{"compound": "C5H3ClCuNS", "space_group": "P21/c, No. 14", "system": "(1 0 0) facet, terminated by Cl over H", "method": "r2SCAN+rVV10", "calculated gap at face [eV]": 1.40}
{"compound": "Y6WO12", "space_group": "R-3", "system": "interstitial Y", "method": "r2SCAN with HSE06 band edges", "remark": "further charges may be stable", "transition level above valence band (+3/+2) [eV]": 2.89, "transition level below conduction band (+3/+2) [eV]": 1.64, "transition level above valence band (+2/+1) [eV]": 3.68, "transition level below conduction band (+2/+1) [eV]": 0.86}
{"compound": "Si", "system": "Sn_Si-Sn_Si complex", "method": "HSE06 hybrid DFT", "remark": "shallow levels aren't counted", "only stable charge [e]": 0}
{"compound": "CuAl0.9Sc0.1O2", "space_group": "P63/mmc", "system": "random alloy", "method": "HSE06 hybrid DFT", "calculated band gap [eV]": 3.50}
{"compound": "zircon-type HfSiO4", "system": "Si_Hf-V_Hf complex", "method": "PBE0", "remark": "Si_Hf–v_Hf(-4) may not be converged; v_Hf(-4) may not be converged", "binding energy (positive if they attract) (Si_Hf(0) + v_Hf(-4) → Si_Hf–v_Hf(-4)) [eV]": 3.29}
{"compound": "6H-ZnS", "space_group": "P63mc, No. 186", "system": "(21-30) facet, terminated by a half layer of ZnS over ZnS", "method": "r2SCAN meta-GGA", "filled surface states above valence top [eV]": 0.19, "tensile surface stress averaged over directions [N/m]": 0.1}
{"compound": "Al1 Ba3 O1", "space_group": "Pm-3m, No. 221", "system": "(1 1 1) facet, terminated by a half layer of O over Ba3Al", "method": "r2SCAN+rVV10", "work function [eV]": 2.70}
{"compound": "BaRuRhGe2", "space_group": "I-4m2", "system": "(001) surface, ending in half a plane of Ba over Ge", "method": "r2SCAN meta-GGA", "work function [eV]": 1.36}
{"compound": "alpha-quartz GeO2", "space_group": "P3121, No. 152", "system": "Si_Ge-Y_Ge complex", "method": "HSE06 hybrid DFT", "remark": "Si_Ge–Y_Ge can rearrange into a lower defect; Y_Ge can rearrange into a lower defect", "binding energy (positive if they attract) (Fermi level at mid-gap) [eV]": 0.06, "binding energy (positive if they attract) (Fermi level at the conduction band's bottom) [eV]": 0.06, "binding energy (positive if they attract) (between neutral defects) [eV]": 0.11}
{"compound": "Ca2PtSnO6", "space_group": "P21/c", "system": "F on O's site, site 4e at 0.14 0.2 0.45", "method": "r2SCAN with HSE06 band edges", "remark": "further charges may be stable", "transition level above valence band (+1/0) [eV]": 1.94, "transition level below conduction band (+1/0) [eV]": 0.81}
{"compound": "Cr2N", "space_group": "P-31m", "system": "(11-21) surface, ending in half a plane of N over 3 Cr", "method": "r2SCAN meta-GGA", "surface energy [J/m2]": 1.73}
{"compound": "low-temperature Ag7PS6 argyrodite", "system": "N_S defect, 12b lattice site, (x, y, z) = (0.11, 0.62, 0.12), growth limit where this defect forms most easily", "method": "r2SCAN with HSE06 band edges", "formation energy with Fermi level at valence band top (charge +1) [eV]": 3.26, "formation energy with Fermi level at valence band top (charge 0) [eV]": 3.16, "formation energy with Fermi level at valence band top (charge -1) [eV]": 3.28}
{"compound": "Sr3Si0.25Ge0.75O", "space_group": "Pnma, No. 62", "system": "randomly substituted solid solution", "method": "r2SCAN+rVV10", "mixing energy [meV/atom]": 0.0, "interaction parameter [eV per shared site]": 0.000, "density [g/cm³]": 4.45, "volume above Vegard's law [%]": 0.0}
{"compound": "Cs2 Ni3 S4", "space_group": "P63/mmc, No. 194", "system": "P_S defect, reduced coordinates (0, 0, 0.15), position 4e", "method": "r2SCAN+rVV10 with HSE06 band edges", "emission width at 300 K (hole capture at charge -1) [eV]": 0.27}
{"compound": "B1 Ba1 F2 Ga1 O3", "space_group": "P63/m, No. 176", "system": "Er_Ba defect", "method": "r2SCAN with HSE06 band edges", "emission width at 300 K (hole capture at charge 0) [eV]": 0.97}
{"compound": "Ge2 S5 Sb2", "space_group": "P-3m1, No. 164", "method": "r2SCAN+rVV10", "states at Fermi level with spin-orbit coupling [per eV per atom]": 0.11}